At the rev-vdW-DF2//r²SCAN+rVV10 level, the reaction Ga* + 3 F* + 2 iPrOH(g) → Ga vacancy + GaF(OiPr)2(g) + 2 HF(g) at a top Ga atom (originally bonded to 5 F) on GaF3(01-12) slab at its fivefold-coordinated site (periodic surface cell, 2.01 nm² in area) (remark: r2SCAN+rVV10 missed its lab check on which materials etch) shows an overall energy of reaction per atom etched of 4.06 eV.

At the ωB97M-V//r²SCAN+rVV10 level, the reaction Hf* + 4 F* + 3 SiH4(g) → Hf vacancy + HfH3F(g) + 3 SiH3F(g) at a top Hf atom (originally bonded to 6 F) on HfF4(-111) facet (periodic surface cell, 1.78 nm² in area) (remark: r2SCAN+rVV10 missed its lab check on which materials etch) shows an overall energy of reaction per atom etched of 6.18 eV.